Computed values

Within GGA-PBEsol, the symmetric [010] tilt grain boundary on the (101) plane in rutile SnO2 (remark: not checked against measurements) is found to have a grain boundary energy of 0.117 J/m^2.
Within r2SCAN+rVV10, the reaction Si-CH3 + HCl → Si-Cl + CH4 of one molecule with one Si-CH3 bond in porous OSG low-k dielectric (SiCOH) with Si:CH3 = 3:2 (represented by Si27C18O45H54) (at one 1.84 Å bond picked for a low transition state, with the attacked Si bonded to O at 1.62, O at 1.62, O at 1.63 and C at 1.84 Å, and the leaving C to 3 H and 1 Si at angles of 111°, 111° and 112° to the bond, in the product) (remark: the glass is a bond-switching model) is found to have a Si(attacked)–Cl(molecule) distance of 2.04 angstrom.
The C_{i} defect in orthorhombic TiSi2 (titanium silicide) (Fddd, orthorhombic) (with a the shortest axis and c the longest) was studied in LAK + defect scattering theory (remark: not checked against measurements), where its direction-averaged residual resistivity per atomic percent in the dilute limit equals 14.5 μΩ cm per at.%.
Within PBEsol on r2SCAN+rVV10 geometries, a freestanding (010)-oriented nonpolar Pbcn Hf0.5Zr0.5O2 thin film with a thickness of 2 cation layers (indexed on a 4.9 × 5.7 × 5.2 Å cell, Hf and Zr in alternate planes, bare) (remark: not checked against measurements; it may have no barrier to the lower form; only metastable) is found to have an E_surf (mean of both faces) of 2.32 J/m^2, a ΔE vs. bulk monoclinic (P21/c) of 2009.8 meV per cation and a vacuum-level difference ΔE_vac between the two sides (absolute value) of 0.25 eV.